{"formula": "Tb2CdGe2", "sg": "P4/mbm, tetragonal", "xc": "r2SCAN meta-GGA", "shear modulus μ [GPa]": 52.6, "E [GPa]": 130, "Poisson coefficient": 0.23, "ρ_calc [g/cm^3]": 8.53, "bulk modulus [GPa]": 81.3, "universal anisotropy index A^U": 0.77}
{"formula": "Ba2Ag3Sn6", "sg": "P-62m", "xc": "r2SCAN meta-GGA", "wavelength of the dip in R(λ) [nm]": 510, "reflectance at the local minimum of the reflection spectrum [%]": 57}
{"formula": "CaPd6Ag5", "sg": "Immm, orthorhombic", "xc": "r2SCAN meta-GGA", "mean atoms-in-molecules (AIM) charge on Ca [e]": 1.33, "mean atoms-in-molecules (AIM) charge on Pd [e]": -0.27, "mean atoms-in-molecules (AIM) charge on Ag [e]": 0.06}
{"formula": "Rb3ErTm2Te6", "sg": "C2/m, monoclinic", "xc": "HSE06 hybrid DFT", "remark": "4f levels left out", "calculated bandgap energy [eV]": 1.99}
{"formula": "La2Pt4InSn", "sg": "P-3m1, trigonal", "xc": "r2SCAN meta-GGA", "dNN(Pt–Sn) [Å]": 2.77, "dNN(Pt–In) [Å]": 2.78, "dNN(La–Pt) [Å]": 3.11}
{"formula": "Sn3SeS3", "sg": "Cmcm", "xc": "r²SCAN+rVV10", "ε″ (interband, 3 eV)": 16, "ε″ (interband, 5 eV)": 8.4}
{"formula": "ScZr2Au", "sg": "P4mm, tetragonal", "xc": "r2SCAN meta-GGA", "average Bader volume per Sc atom [Å^3]": 13.1, "average Bader volume per Zr atom [Å^3]": 23.2, "average Bader volume per Au atom [Å^3]": 27.1}
{"formula": "C3H5N2NaO4S", "sg": "P21/c", "xc": "r²SCAN+rVV10", "CBM effective mass [m₀]": 10.00}